According to DFT-HSE06, trifluorosulfonium tetrafluoroborate (space group #146) has a calculated band gap of 7.8 eV.
At the DFT-r2SCAN level, Ac3Pd4 (space group #148) shows a calculated band gap of 0.0 eV.